Formula  System  Functional  Remark  Energy relative to AbC AbA stacking [meV per unit cell]
parallel bilayer of H-WTe2 on PtS2 in AbC CaC stacking  registry given bottom first, anions in caps, strained to a shared lattice constant a  HSE06-D3(BJ) on r2SCAN+rVV10 geometries  not checked against measurements; sensitive to the layer spacing, which this method didn't relax  157.46